Simulation summary

compound  space group  case  theory  remark  result
K<sub>2</sub>LiAgS<sub>2</sub>  P-4m2, no. 115  -  PBE  -  lattice parameter along the a axis 4.366 Å; lattice parameter c 7.349 Å
CdInAlO<sub>4</sub>(11-20) slab  R3m, no. 160  8.4 Å thick film  PBEsol+D3(BJ)  -  electron affinity χ 4.73 eV
hafnium dioxide(010) slab  Pca2<sub>1</sub>, no. 29  15.1 Å thick film  PBEsol  doubtful: it includes the strain energy of another functional's geometry  surface energy γ 1.94 J m⁻²
CoPd  P-6m2  (11-20) surface, 6.6 Å film  PBEsol  -  surface energy γ 2.14 J m⁻²
GeSi<sub>2</sub>O<sub>6</sub>  C2, no. 5  neutral Ge vacancy, 36-atom supercell, referenced to the pure elements  PBE  -  ΔE<sub>f</sub> 12.39 eV
In<sub>4</sub>AsPSb<sub>2</sub>  Pm, no. 6  -  PET-OMAD-S (machine-learned potential)  -  atomic volume 30.6 Å³/atom
L12 Ni3Pt  Pm-3m  (111) surface, 6.2 Å film  PBEsol  -  work function 5.30 eV
Cd<sub>2</sub>SSe(11-20) slab  P3m1, no. 156  4.2 Å thick film  PBEsol  -  ionization potential 6.00 eV
Mg<sub>6</sub>CdHgZn<sub>4</sub>O<sub>12</sub>  P1, no. 1  -  PBEsol  -  average electron effective mass 0.24 m_e
CsRbPtCl6  F-43m  (110) surface, 11.0 Å film  PET-OMat-S (machine-learned potential)  -  surface energy γ 0.08 J m⁻²
KHgAs  P6<sub>3</sub>/mmc, no. 194  -  r2SCAN  -  theoretical E<sub>LUMO</sub> − E<sub>HOMO</sub> 0.000 eV
GaAlSb2  P3m1  (11-20) surface, 11.0 Å film  BLYP+D3  -  electron affinity χ 3.54 eV
dilithium cuprate  Immm, no. 71  neutral O vacancy, 25-atom supercell, referenced to the pure elements  rSCAN  doubtful: it includes the strain energy of another functional's geometry  ΔE<sub>f</sub> 2.52 eV
WNi(110) slab  P4/mmm, no. 123  11.3 Å thick film  PBEsol  -  mean NN distance 2.553 Å; height difference between the highest and lowest nuclei in the film 9.245 Å; closest atom–atom distance 2.480 Å
WMoTe<sub>4</sub>  P2<sub>1</sub>/m, no. 11  -  r2SCAN+D3(BJ)  -  E<sub>f</sub> -0.20 eV per atom
Sc2BiSbSe4Te2  Cm  sheet, 2 layers  LDA  -  theoretical band gap 0.00 eV